Simulation summary

Calculations on Na substituting for Mg (site 1 of 2) in CsMgH3 [R-3m] (16.7% Na) with r2SCAN meta-GGA yield a total spin magnetic moment of the cell of 1 μB and a highest spin moment of any atom of 0.052 μB.
Calculations on a neutral Au-site vacancy in AlAuS2 [P42/m] (32 atoms per supercell, pure elements as reference) with PET-OMat-S+D3(BJ) (machine-learned potential) yield a formation energy E_f of 0.69 eV.
Calculations on As substituting for O (site 3 of 3) in Sr2SnO4 [P42/ncm] (1 in 16) with r2SCAN meta-GGA yield a substitution energy E_sub of 6.33 eV.
Calculations on a neutral Au interstitial in CaAu7 [Fm-3m] (32-atom cell) with rVV10 yield an average DOS within approximately ±0.4 eV of the Fermi level of 0.298 states/eV per atom.